Simulation summary

the gas-phase dissociative ionization e⁻ + SiMe3(OPh) → SiMe3⁺ + OPh + 2 e⁻ was studied in r²SCAN-D4//ωB97X-D3(BJ) (remark: not checked against measurements), where its thermochemical threshold energy at 0 K equals 10.32 eV. an SnS-type monolayer of SnSe (at -1% biaxial strain, in a form with no polar shift, on the polar form's lattice) was studied in GGA-PBEsol (remark: not checked against measurements; it has no polar well), where its energy relative to the polar form equals 0.00 meV per 4-atom cell. one Cr atom on defect-free freestanding single-layer 1H-MoTe2 was studied in HSE06+rVV10 on r²SCAN+rVV10 geometries (remark: the same calculation in r2SCAN+rVV10 missed its lab check), where its binding energy (at its deepest site, against the free atom, positive if bound) equals 1.83 eV. N_{O}–V_{O} in β-Ga2O3 (C2/m) (charge +2, spin 1/2, on the O site with 4 Ga at a mean 2.01 Å and the O site with 3 Ga at a mean 1.87 Å, about C1 symmetry, nucleus: Ga with 4 O at 1.83 to 1.87 Å, 3.33 Å from the atom with the most spin) was studied in DD-PBE0 on HSE06 geometries, where its quadrupole coupling eQVzz/h of ⁶⁹Ga equals -16.9 MHz and its net spin on the atom (in its Voronoi cell) equals -0.001 electrons. An O atom (bonded to 2 Ga and 1 Zn; 2.62 Å from the defect) at an O vacancy (charge 0; the missing O was bonded to 1 In, 1 Ga and 2 Zn; nearest metals Ga at 1.4 Å, Zn at 1.4 Å, In at 2.5 Å, Zn at 2.7 Å and Zn at 3.4 Å) in amorphous In-Ga-Zn oxide (In:Ga:Zn = 1:3:2) was studied in r²SCAN (remark: not checked against measurements; a learned potential made the glass; with the core hole its sign may differ), where its initial-state O 1s binding-energy shift (relative to its element's mean in the defect-free film) equals -0.31 eV and its initial-state O 1s binding-energy shift (relative to the same atom without the defect) equals -0.18 eV. A C atom (in C12H31MoN4; bonded to N and 3 C; C-N 1.48 Å, C-C 1.52 to 1.53 Å) of the adsorbed product of the step O-H* + Mo(NtBu)2(NMe2)2 → O-Mo(NtBu)(NHtBu)(NMe2)2* on α-cristobalite SiO2(101) with 4.9 single silanols per nm² (coverage 0.61 per nm²) was studied in PBEsol ΔSCF on r²SCAN+rVV10 geometries (remark: its lab check passed, but had no case like this; the product may have lower forms), where its core-level C 1s binding energy (from the vacuum level of the adsorbate-free surface, calibrated to one measured line) equals 291.16 eV. Within HSE06 on r²SCAN geometries, an O atom (bonded to 2 In and 2 Zn; to 2 In and 1 Zn without the defect; 3.02 Å from the defect) at interstitial H (charge +1; as a hydroxyl; nearest metals Zn at 2.5 Å, Zn at 2.5 Å, Zn at 2.5 Å, In at 2.6 Å and In at 2.7 Å) in amorphous In-Ga-Zn oxide (In:Ga:Zn = 2:1:2) (remark: such values missed their lab check; a learned potential made the glass; the structure isn't a minimum in HSE06) is found to have a quadrupole coupling C_Q of ¹⁷O of -3.08 MHz. Within BEEF-vdW on rev-vdW-DF2 geometries, an ordered monolayer of the alcohol C10H5F17O (R-OH → RO* + H*, R = 1H,1H,2H,2H-perfluorodecyl, H* on a surface anion) on pristine m-HfO2(-111) (remark: this kind of calculation missed its lab check; at one density or more, protons moved, so the layer isn't quite the equation's product) is found to have a packing density with the lowest energy per molecule (out of 2.29 and 3.44) of 2.29 molecules/nm². The reaction Zn* + BCl3(g) → [1 B in Zn's place, with 1 Cl adsorbed]* + ZnCl2(g) at a top Zn atom (originally bonded to 3 O) on bare (10-10) surface of wurtzite ZnO (cell area 1.34 nm²) was studied in r²SCAN+rVV10 (remark: not checked against measurements), where its reaction energy of the conversion equals -2.87 eV. Within HSE06 on r²SCAN geometries, an H atom (neighbours In at 1.84 Å (which has 4 O), Zn at 2.13 Å (5 O); nearest O at 2.65 and 2.76 Å) at an O vacancy holding one H (charge -1; as H on metal; the missing O was bonded to 1 In, 2 Ga and 1 Zn; nearest metals Ga at 2.0 Å, Zn at 2.0 Å, Ga at 2.2 Å, In at 2.4 Å and Zn at 3.3 Å) in amorphous form of InGaZnO4 (remark: such values missed their lab check, which had only other elements; a learned potential made the glass; it may ionize in a larger cell; metals trap two of the electrons, and in HSE06 such forms are almost never as stable as charge +1) is found to have a quadrupole coupling C_Q of ²H of 0.049 MHz and a field-gradient asymmetry η of 0.14. wurtzite AlN alloyed with Ca and Hf at 12.5% and 12.5% of the cation sites, respectively (zero stress, one Al36Ca6Hf6N48 special quasirandom structure (SQS)) was studied in GGA-PBEsol, where its longitudinal sound speed along c at open circuit equals 7.70 km/s. the aqueous half-reaction [Co(C2H6O7P2)(H2O)4]⁺ + e⁻ ⇌ [Co(C2H6O7P2)(H2O)4] (ligand, in any protonation state: 1-hydroxyethane-1,1-diphosphonate) was studied in r²SCAN-D4/SMD//B3LYP-D4 with 12 explicit outer waters (remark: the method's mean absolute error on like measurements is 0.30 V), where its standard reduction potential vs SHE equals 1.15 V.